Simulation summary

In₆TeS₂Se₃ (Cm), atomically thin sheet, number of layers: 2
functional: r2SCAN
remark: doubtful
electron affinity: 4.2 eV

Hg4SeSTe2 (C2)
functional: HSE06
calculated band gap: 0.0 eV